DFT results

Within HSE06 hybrid DFT, the Y_Si defect in β-trisilicon tetranitride (charge 0, spin 1/2, about Cs symmetry, nucleus: Si with 4 N at 1.70 to 1.73 Å, 1.73 Å from the atom with the most spin) (remark: the isotropic part lacks core polarization) is found to have a Fermi-contact hyperfine coupling a for silicon-29 of 23.9 MHz and a ²⁹Si anisotropic hyperfine parameter b (with A∥ = a + 2b) of 0.40 MHz. Within DD-PBE0 on HSE06 geometries, B on Si's site next to Zn on Si's site in diamond cubic Si [Fd-3m] (charge 0, spin 1/2, about Cs symmetry, nucleus: Si with 3 Si at 2.32 to 2.36 Å and 1 Zn at 2.42 Å, with the most spin, mean of 2 alike) (remark: the ground state is unsure; probably depends on the cell's size; the isotropic part lacks core polarization) is found to have a Fermi-contact hyperfine coupling a for silicon-29 of -39.8 MHz and a ²⁹Si anisotropic hyperfine parameter b (with A∥ = a + 2b) of -17.8 MHz. As on Si's site next to C on O's site in α-quartz SiO2 [P3221] (charge 0, spin 1/2, about C1 symmetry, nucleus: Si with 4 O at 1.60 to 1.64 Å, 2.81 Å from the atom with the most spin) was studied in r2SCAN on HSE06 geometries (remark: the isotropic part lacks core polarization), where its Fermi-contact hyperfine coupling a for silicon-29 equals -48.4 MHz and its ²⁹Si anisotropic hyperfine parameter b (with A∥ = a + 2b) equals -3.55 MHz. The O_i–N_C pair in 4H-carborundum (4H polytype, charge 0, spin 1/2, on the quasi-cubic site of C, about Cs symmetry, nucleus: Si with 1 O at 1.62 Å, 2 C at 1.85 Å and 1 N at 1.95 Å, with the most spin) was studied in PBEsol on HSE06 geometries (remark: this charge is never the stable one; the isotropic part lacks core polarization), where its Fermi-contact hyperfine coupling a for silicon-29 equals -242 MHz and its ²⁹Si anisotropic hyperfine parameter b (with A∥ = a + 2b) equals -25.4 MHz.